Computed values

Q: What does PBEsol give for Ga₃PAsSb [Imm2] (-1.2% uniaxial strain along [001]) (remark: doubtful: the gap is so narrow that the bands may be inverted)?
A: The electron effective mass m* is 0.03 m_0.

Q: What does PBE give for Zn2SO4 [P2/c]?
A: The electron effective mass m* is 0.40 m_0.

Task: estimate the PBEsol result for Y2GaAlO6 [Cm].
Answer: electron effective mass m* 0.44 m_0

Task: estimate the PBE+D3+SOC result for matlockite-type SrFBr (+1.8% shear strain between [001] and [110]).
Answer: electron effective mass m* 0.52 m_0

When SiO2 (amorphous) is measured, the electron mass is 0.5 m_e (film, tunnelling effective mass, thermally grown thin oxide, Fowler-Nordheim tunnelling).
Q: What does PBEsol give for high quartz (silica) (+1.2% biaxial strain in the (10-10) plane)?
A: The electron effective mass m* is 0.52 m_0.

As measured, unstrained TiO2 (anatase, I41/amd) has an electron mass of 1 m_e (smallest effective mass, slightly oxygen-deficient).
Q: What does PBE give for titanium dioxide (TiO₂) [P2₁/c] (on the lattice of HfO2)?
A: The electron effective mass m* is 1.21 m_0.

Q: What does TASK give for SnSi₅ [P3m1]?
A: The electron effective mass m* is 0.28 m_0.

Q: What does LDA give for protoenstatite (magnesium metasilicate) (-4.5% biaxial strain in the (010) plane, other dimensions held)?
A: The electron effective mass m* is 0.46 m_0.

Q: What does PBE give for HfAlN₂F [P6̄m2]?
A: The electron effective mass m* is 0.29 m_0.

Task: estimate the r2SCAN result for ZrGeSi₂O₈ [Imm2].
Answer: electron effective mass m* 0.48 m_0

Q: What does GLLB-SC give for NaAuBr2 [R-3m] (at 1 GPa)?
A: The electron effective mass m* is 0.30 m_0.

Q: What does r2SCAN+D3(BJ) give for Se₅S [P1] (+2% uniaxial strain along [001])?
A: The electron effective mass m* is 0.28 m_0.

Q: What does PBEsol give for a free-standing 2D crystal of tellurium monoiodide (TeI) (+0.75% biaxial strain in its plane)?
A: The electron effective mass m* is 0.20 m_0.

Q: What does rev-vdW-DF2 give for Li₅F₃Cl₂ [R3̄m]?
A: The electron effective mass m* is 0.70 m_0.

Task: estimate the optB88-vdW result for lithium metatitanate (Li₂TiO₃) [C2/c].
Answer: electron effective mass m* 1.04 m_0

Q: What does rev-vdW-DF2 give for Sc₂Ge₂Te₅ [P3̄m1]?
A: The electron effective mass m* is 0.50 m_0.